First-principles data

r2SCAN predicts that YFeSi [Pnma] has a formation enthalpy of -0.52 eV/atom.

r2SCAN predicts that monoclinic Cu3Au2Si [Cm] has a formation enthalpy of 0.03 eV/atom.

r²SCAN+rVV10 predicts that triclinic C30H22Co2N4O10 [P-1] has a formation enthalpy of -0.32 eV/atom.

r2SCAN gives tetragonal NiCuGe [P4/nmm] a formation enthalpy of -0.08 eV/atom.

r2SCAN predicts that SrYIr4 [F-43m] has a formation enthalpy of -0.59 eV/atom.

r²SCAN+U predicts that monoclinic Ag2MnF5 [C2/c] has a formation enthalpy of -2.02 eV/atom.

r²SCAN+rVV10 gives monoclinic HgGa2Br8 [C2/m] a formation enthalpy of -0.81 eV/atom.

r²SCAN+rVV10 predicts that monoclinic Rb3Y2PuTe6 [C2/m] has a formation enthalpy of -1.59 eV/atom.

r2SCAN predicts that hexagonal HfPtGa [P-62m] has a formation enthalpy of -1.03 eV/atom.

r²SCAN+rVV10 gives monoclinic C2H2Cu3I2N3 [P2/c] a formation enthalpy of -0.03 eV/atom.

r²SCAN+rVV10 predicts that monoclinic C13H13N3O3 [P2_1] has a formation enthalpy of -0.21 eV/atom.

r2SCAN gives trigonal Ta3V8In [P3m1] a formation enthalpy of -0.04 eV/atom.

r2SCAN predicts that tetragonal Ca2Au4Ga3Bi [P-4m2] has a formation enthalpy of -0.52 eV/atom.

r²SCAN+rVV10 gives tetragonal Zn2PAt [I-42d] a formation enthalpy of -0.34 eV/atom.

r2SCAN gives tetragonal ordered Hf0.5Zr0.5Fe [P4/mmm] a formation enthalpy of -0.07 eV/atom.

r2SCAN predicts that monoclinic Na2MnCrSe4 [P2/m] has a formation enthalpy of -1.05 eV/atom.